Calculated properties

Crystal	System	Theory	Remark	Adsorption energy (negative if bound) [eV]
SiMe3(NHSiMe3) adsorbed on α-cristobalite SiO2(101) with 4.9 Si-CH3 per nm²	coverage 0.61 per nm², intact	RPBE-D3//r²SCAN+rVV10	not checked against measurements	-0.58